Task: estimate the rev-vdW-DF2 result for the band of the rock of CH3 bonded to three Mo (mixed with the torsion of CH3 bonded to three Mo; the lower in wavenumber of 2 such; one mode per cell) at the reacting site after the step AlMe2(OiPr) → AlMe(OiPr)* + Me* on clean Mo(110) (1.1 nm² cell) (remark: not checked against measurements; the product may have lower forms).
Answer: IR intensity per cell with the field normal to the surface 0.0 km/mol

Task: estimate the RPBE//r2SCAN+rVV10 result for the reaction Y* + 3 F* + 2 Sn(acac)2(g) → YF(acac)2(g) + 2 SnF(acac)(g) at the added Y atom (originally bonded to 6 F) on YF3(010) with an extra YF3 formula unit (1.66 nm² cell) (remark: r2SCAN+rVV10 missed its lab check on which materials etch).
Answer: energy change of the overall reaction per etched atom 0.03 eV

Task: estimate the PBEsol on HSE06 geometries result for the Ti_Mg–B_Mg pair in periclase (MgO) (charge 0, spin 3/2, about C1 symmetry, nucleus: O with 5 Mg at 1.96 to 2.05 Å, 4.81 Å from the atom with the most spin) (remark: a state with opposed spins is lower; the ground state is unsure).
Answer: a_iso(¹⁷O) -16.3 MHz, ¹⁷O anisotropic HFCC A_aniso (A∥ = A_iso + 2A_aniso) -1.47 MHz, ¹⁷O quadrupolar coupling constant CQ 1.27 MHz and Voronoi spin population of the atom 0.041 electrons

Q: What does rev-vdW-DF2 give for the reaction Cu(iPr-amd)* → Cu* + iPr-amd* on Al-terminated θ-CuAl2(001) precovered with 16.4 H per nm² (1.83 nm² cell, iPr-amd: N,N'-diisopropylacetamidinate) (remark: this method missed its lab check on clean surfaces' barriers; the surface itself rearranges; the layer rearranges into a higher form than its reference, and a lower one may exist; may include a further rebuilding of the surface; the barrier may be far too high, as the top wasn't joined to the reactant; any barrier to entering the layer is left out; no saddle, as the path falls straight to the products)?
A: The highest energy on the proposed pathway, relative to the vapour-phase reactant is -2.67 eV.